Calculated properties

Formula & System & Theory & Remark & Core-level C 1s binding-energy shift relative to C bonded to 3 H and N in gaseous Hf(NMe2)4, a mean over 8 such atoms [eV] & Initial-state component of the C 1s core-level shift (CLS) with respect to C bonded to 3 H and N in the free Hf(NMe2)4 molecule, averaged over the 8 such atoms [eV] & Final-state (screening) contribution to the C 1s core-level shift relative to C bonded to 3 H and N in gaseous Hf(NMe2)4, a mean over 8 such atoms [eV] \\
\hline
fluorinated m-HfO$_2$($\bar{1}$11) at a coverage of 18.3 F atoms nm⁻² & C atom (bonded to 3 H and N; one of 8 alike) of intact adsorbed Hf(NMe2)4, surface coverage 0.76 nm⁻² & r2SCAN ΔSCF on r2SCAN+rVV10 geometries & not checked against measurements; the surface is metastable, as it has a lower form; a bond of the surface opens & 1.39 & 2.33 & -0.94 \\